First-principles data

MoV [P4/nmm]; r²SCAN+D3(BJ)+SOC (remark: doubtful: it includes the strain energy of another functional's geometry); energy of formation -0.11 eV/atom
Ag2CaSiSe4 [I222]; r²SCAN+D3(BJ); energy of formation -0.80 eV/atom
Co2MnSe6 [C2/m]; DFT (LDA); energy of formation -0.37 eV/atom
Ag3K3SbAs [R3m]; SevenNet-0+D3(BJ) (machine-learned potential); energy of formation -0.33 eV/atom
Pd12PtCuV2 [I4/mmm]; DFT-r2SCAN; energy of formation -0.18 eV/atom
Sn2ZrHfSe8, 2D sheet; DFT-PBEsol; energy of formation -0.79 eV/atom
AuPtCaSr [F-43m]; DFT-r2SCAN; energy of formation -0.83 eV/atom
In2CuAg2Au3 [Cm]; vdW-DF3-opt1 (remark: doubtful: it includes the strain energy of another functional's geometry); energy of formation 0.04 eV/atom
scandium(III) selenide (Sc2Se3) [R-3c]; OFR2 (remark: doubtful: it includes the strain energy of another functional's geometry); energy of formation -1.80 eV/atom
Pt4SeS3O16 [Imm2]; r²SCAN+D3(BJ); energy of formation -0.65 eV/atom
Pb4Cs4I9Br3 [Pm]; DFT-HSE06; energy of formation -1.27 eV/atom
InAgCu2P2O8 [C2/m]; MACE-MPA-0 (machine-learned potential); energy of formation -1.60 eV/atom
Al2Ga3P5 [Imm2]; DFT (LDA) (remark: doubtful: it includes the strain energy of another functional's geometry); energy of formation -0.48 eV/atom
Ti4Zr3HfN8 [R3m]; PET-OMAD-S (machine-learned potential); energy of formation -1.93 eV/atom
NiCo2Mo [I-4m2]; DFT-PBEsol; energy of formation -0.03 eV/atom
InRh4Mg5 [P4/mmm]; BEEF-vdW (remark: doubtful: it includes the strain energy of another functional's geometry); energy of formation -0.42 eV/atom